DFT results

We ran r2SCAN+D3(BJ) on V3S2Se4 [#156] (lattice parameters set to Mo3S2Se4 values) and found that its mean distance to the nearest neighbour is 2.441 Å and its mean distance from the V site to its 6 nearest neighbours is 2.441 Å. When AgMnTiS4 [Imma] (+3% biaxial strain in the (001) plane, other dimensions held) is calculated with r2SCAN meta-GGA, the mean distance to the nearest neighbour is 2.459 Å, the shortest distance from Mn to its first shell of neighbours is 2.443 Å and the longest distance from Mn to its first shell of neighbours is 2.683 Å. When Ba3SrTaNbO9 [#156] (+3% equibiaxial strain in (0001), other strain components zero) is calculated with HSE06 hybrid DFT, the mean distance to the nearest neighbour is 2.177 Å, the shortest distance from Ba to its first shell of neighbours is 2.807 Å and the longest distance from Ba to its first shell of neighbours is 3.063 Å. We ran DFT (PBEsol) on Sc2Co3Sn2 [#160] (lattice parameters set to Ti2Co3Sn2 values) and found that its mean distance to the nearest neighbour is 2.534 Å and its mean distance from the Sc site to its first shell of neighbours is 2.693 Å. We ran r2SCAN meta-GGA on ordered Sn2Ge0.5Si0.5C [#6] (uniaxially strained by +4.5% along [100], zero transverse strain) and found that its mean distance to the nearest neighbour is 2.165 Å, its shortest distance from Sn to its first shell of neighbours is 2.331 Å and its longest distance from Sn to its first shell of neighbours is 2.981 Å. When AlTi2NbN4 [#160] (lattice parameters set to CrTi2NbN4 values) is calculated with r2SCAN meta-GGA, the mean distance to the nearest neighbour is 2.097 Å and the mean distance from the Al site to its 6 nearest neighbours is 2.061 Å. We ran DFT (PBEsol) on PbGeAl2F10 [C2] (on the lattice of PbGeGa2F10) and found that its mean distance to the nearest neighbour is 1.889 Å and its mean distance from the Al site to its 6 nearest neighbours is 1.863 Å. When C4H6N4O3Se2 [#2] (-2.4% equibiaxial strain in (100), other strain components zero) is calculated with r2SCAN+D3(BJ), the mean distance to the nearest neighbour is 1.259 Å, the shortest distance from O to its first shell of neighbours is 1.235 Å and the longest distance from O to its first shell of neighbours is 1.613 Å. We ran r2SCAN meta-GGA on MgScAlHfO6 [R3] (on the lattice of MgAlGaHfO6) and found that its mean distance to the nearest neighbour is 1.933 Å and its mean distance from the Sc site to its 6 nearest neighbours is 2.078 Å. When Sn2Ge2Si3 [R3m] (+1.6% biaxial strain in the (0001) plane, other dimensions held) is calculated with r2SCAN meta-GGA, the mean distance to the nearest neighbour is 2.478 Å, the shortest distance from Ge to its first shell of neighbours is 2.398 Å and the longest distance from Ge to its first shell of neighbours is 2.652 Å. We ran r2SCAN+D3(BJ) on ordered In0.625Ga0.375Te [#156] (lattice parameters set to In5Ga3Se8 values) and found that its mean distance to the nearest neighbour is 2.620 Å and its mean distance from the Te site to its 3 nearest neighbours is 2.686 Å. When Ba2CdF6 [#139] (lattice parameters set to Ba2CoF6 values) is calculated with r2SCAN meta-GGA, the mean distance to the nearest neighbour is 2.302 Å and the mean distance from the Cd site to its 6 nearest neighbours is 2.097 Å.